DFT results

LDA predicts that Ca1 Cl4 Sr1 [P4/mmm] (1 + 1 superlattice) has a calculated E_gap of 4.62 eV.

PBEsol gives AgCu [Pm-3m] a D(E) averaged from about 0.2 eV below to about 0.2 eV above E_F of 0.287 states/eV per atom, an average v_F of 12.56 10⁵ m/s, an elastic constant C11 of 137.2 GPa, an elastic constant C12 of 138.2 GPa, an elastic constant C44 of 82.25 GPa and a free-carrier plasma energy averaged over all directions of 9.049 eV.